Calculated properties

Formula, Space group, System, measured, Theory, Remark, Result
NaGeP, P3m1, -, -, GGA-PBEsol, -, average high-frequency dielectric constant 10.85; mean long-wavelength refractive index 3.294
YZrZn6, P-6m2, -, -, r²SCAN, -, mean atomic volume 17.0 Å3/atom
CaTlSeCl, R3m, -, -, LDA, -, min. optical phonon freq. at Γ (imag. as negative) 64.04 cm^-1
HfZrHg2, P4mm, -, -, HSE, without LO-TO splitting, top zone-centre optical mode 172 cm^-1
PdRuF6, R-3, -1% biaxial strain in the (0001) plane, -, GGA-PBEsol, -, elastic strain energy 0.321 meV per atom; mean biaxial stress (tension positive) -0.455 GPa
RbLiCd3O4, Cm, -, -, r²SCAN, -, effective mass of electrons 0.26 m_0
Fr2GeCl4, I4/mmm, -, -, GGA-PBEsol, -, min. optical phonon freq. at Γ (imag. as negative) -106.0 cm^-1; average high-frequency dielectric constant 4.274; mean long-wavelength refractive index 2.067
wurtzite cadmium(II) selenide, -, -, band gap = 1.8 eV (hexagonal), DD-RSH-CAM, -, theoretical E_g^dir 1.691 eV